Simulation summary

Formula & Symmetry & System & Theory & Remark & Result \\
\hline
BiSb$_3$Se$_2$Te$_2$S$_2$ & - & 2D sheet & DFT (PBEsol) & - & electron affinity 4.60 eV \\
Al$_2$CTe & R3m & (11-20) facet, t$_{film}$ = 11.0 Å & DFT (PBE) & - & surface energy 0.33 J/m² \\
InGaO2 & P3m1 & - & PBE+D3(BJ) & - & volume 16.1 Å³ per atom \\
VCr$_2$AlO$_6$ & R3 & Sn$_{Al}$, site fraction 1/4 & DFT (PBE) & not the ground state & net spin moment of the cell 33 μB; largest spin moment on one atom 2.487 μB \\
PtNi$_2$Cu$_2$Al$_5$ & P3m1 & V$_{Al}^{0}$ (next to 6 Al, 1 Cu and 4 Ni), supercell of 30 atoms & DFT (PBE) & - & density of states within about 0.4 eV of the Fermi level 0.393 states/eV per atom \\
GaAlAs$_2$ & Pmn2$_1$ & (100) facet, t$_{film}$ = 8.1 Å & HSE06@PBE & - & calculated smallest direct gap 1.803 eV \\
In$_6$Te$_3$SeS$_2$ & - & 2D sheet & DFT (PBEsol) & doubtful & ionization potential 5.59 eV \\
Ta$_2$NbC$_3$ & Immm & (001) facet, t$_{film}$ = 4.8 Å & DFT (PBEsol) & - & work function 4.39 eV \\